Computed values

Compound & Space group & System & Method & Remark & Net spin on the atom (in its Voronoi cell) [electrons] \\
\hline
diamond cubic silicon & - & substitutional titanium dopant, charge -1, spin 1/2, about D2d symmetry, nucleus: Si with 4 Si at 2.34 to 2.36 Å, 3.87 Å from the atom with the most spin, mean of 4 alike & DD-PBE0 on HSE06 geometries & sensitive to the k-mesh & 0.001 \\
β-Si3N4 & P63/m & interstitial Ti, charge +2, spin 1, about S6 symmetry, nucleus: Si with 4 N at 1.72 to 1.78 Å, 3.47 Å from the atom with the most spin, mean of 6 alike & r2SCAN on HSE06 geometries & - & 0.003 \\
α-quartz silica & P3221 & fluorine substitutional on oxygen complexed with a phosphorus substitutional on silicon, charge -1, spin 1/2, about C1 symmetry, nucleus: P with 3 O at 1.62 to 1.74 Å and 1 Si at 2.47 Å, part of the defect and with the most spin & r2SCAN on HSE06 geometries & this charge is never the stable one & 0.399 \\
4H-silicon carbide & P63mc & chlorine substitutional on carbon complexed with hydrogen in an interstitial position, 4H polytype, charge +1, spin 1/2, on the quasi-cubic site of C, about C1 symmetry, nucleus: Si with 3 C at 1.83 Å, 1 Cl at 2.51 Å and 2 Si at 2.61 to 2.62 Å, with the most spin & r2SCAN on HSE06 geometries & - & 0.347 \\
monoclinic hafnium oxide & - & tungsten substitutional on hafnium, charge +1, spin 1/2, about C1 symmetry, nucleus: Hf with 7 O at 2.03 to 2.24 Å, 3.3 Å from the atom with the most spin & PBEsol on HSE06 geometries & - & 0.002 \\
monoclinic zirconia & P21/c & zirconium self-interstitial, charge +3, spin 1/2, about C1 symmetry, nucleus: Zr with 7 O at 2.01 to 2.26 Å, 2.96 Å from the atom with the most spin & PBEsol on HSE06 geometries & - & 0.037 \\